First-principles data

At the DFT (PBEsol) level, tetragonal ZrTa₂Fe₃ (P4/mmm, #123) shows an isotropic aggregate V_S of 2.331 km/s and a Debye temperature Θ_D from the average sound velocity of 321.3 K.

At the HSE06 hybrid DFT level, Cr5NiTe8 (P2/m) (-1.5% biaxial strain in the (001) plane, other dimensions held) (remark: doubtful) shows a highest spin magnetic moment among all atomic sites of 3.452 Bohr magnetons.

At the HSE06 hybrid DFT level, orthorhombic Fe₅Sn₂Si (Cmmm, #65) (remark: not the ground state; doubtful: it includes the strain energy of another functional's geometry) shows an enthalpy of formation of 0.47 eV/atom.

According to MACE-MPA-0 (machine-learned potential), hexagonal Zr₃PdNiCuAl₃ (P-6, #174) has a V/N of 16.9 Å^3/atom.

At the r2SCAN meta-GGA level, monoclinic PtPdGeSi (Pm, #6) shows a lattice constant a of 5.724 Å, a b of 3.572 Å, a lattice parameter c of 6.114 Å, a volumetric mass density of 10.69 g/cm^3, an average nearest-neighbor distance ⟨d_NN⟩ of 2.461 Å and an angle between the a and c axes of the conventional cell of 90.02 °.

At the DFT (PBEsol) level, tetragonal Ti₂Nb₂IrCu (P4/mmm, #123) shows a V/N of 15.5 Å^3/atom.

At the HSE06+D3(BJ) level, ScOI (C2/m) shows an electron effective mass m* of 1.31 m_0.

According to rSCAN, Pt3Ga2 (P-3m1) has a theoretical bandgap energy of 0.00 eV.

In experiments on ZnSe (zincblende, F-43m), the hole mass is 0.6 m_e. At the LAK level, rhombohedral zinc selenide (R-3m, #166) shows a directionally averaged hole effective mass (harmonic mean) of 0.646 m_0.

According to HSE06 hybrid DFT, cubic Zr₃NbN (Pm-3m, #221) has a D(E) averaged from about 0.2 eV below to about 0.2 eV above E_F of 0.451 states/eV per atom.

According to DFT (PBEsol), cubic PtCo₂ (Fd-3m, #227) (spins parallel) has a lattice constant a of 6.610 Å, a volumetric mass density of 14.40 g/cm^3 and an average nearest-neighbor distance ⟨d_NN⟩ of 2.471 Å.

At the DFT (PBEsol) level, triclinic Au₂InAlSSe₃ (P1, #1) shows a V/N of 24.0 Å^3/atom.

At the r2SCAN meta-GGA level, trigonal SnHg₂STe₂ (P3m1, #156) shows a D(E) averaged from about 0.2 eV below to about 0.2 eV above E_F of 0.070 states/eV per atom, a G_H of 11.85 GPa, a Hill Young's modulus E_H of 31.86 GPa, an elastic modulus C11 of 63.94 GPa, an elastic modulus C12 of 42.75 GPa and an elastic modulus C13 of 15.66 GPa.

According to DFT (PBEsol), orthorhombic NiPd₃ (Cmmm, #65) (on the lattice of PtPd3) has an average nearest-neighbor distance ⟨d_NN⟩ of 2.743 Å and a Ni-site bond length averaged over the 12 nearest neighbours of 2.746 Å.

At the SevenNet-0 (machine-learned potential) level, tetragonal Ca₅Au₄Cd (P4/mmm, #123) shows a B_0 of 43 GPa.

At the r2SCAN+D3(BJ) level, trigonal TaMo₂S₂Se₄ (P3m1, #156) shows a V/N of 20.6 Å^3/atom.